DFT results

r2SCAN predicts that Ba2CaAg3Sn4 (space group P-4m2) has a bulk modulus B of 46 GPa.
r2SCAN+rVV10 gives Sr6Pd2Cu (space group C2/m) a bulk modulus B of 19 GPa.
r2SCAN+U gives perovskite Mn2FeSbO6 a bulk modulus B of 186 GPa.
r2SCAN gives V4Cr3Co (space group Pmmm) a bulk modulus B of 135 GPa.
r2SCAN predicts that Cs3CdH5 (space group I4/mcm) has a bulk modulus B of 13 GPa.
r2SCAN predicts that Rh7Ge (space group Fm-3m) has a bulk modulus B of 263 GPa.
r2SCAN predicts that Ti2PdAuAl2 (space group P-6m2) has a bulk modulus B of 144 GPa.
r2SCAN+rVV10 gives BaHo2S4 (space group Pnma) a bulk modulus B of 68 GPa.
r2SCAN predicts that Ti4Nb2C3P3 (space group C2/c) has a bulk modulus B of 209 GPa.
r2SCAN gives Ta3Nb4In (space group P4/mmm) a bulk modulus B of 176 GPa.
r2SCAN predicts that AuGe13Si17P (space group Pm) has a bulk modulus B of 85 GPa.
r2SCAN predicts that Sc2Ni2Ag (space group P4/mbm) has a bulk modulus B of 109 GPa.